Simulation summary

crystal; space group; method; result
orthorhombic Co2Th; Cmmm; r²SCAN; calculated band gap 0.00 eV
monoclinic MoAlF6; C2/m; r2SCAN+U; average volume per atom 12.3 Å^3/atom
Ba2SrY4O9; R3; r²SCAN; E_f -3.46 eV per atom
trigonal CsFeSe2O8; P-3m1; r2SCAN+U; total magnetic moment per atom 0.00 μ_B/atom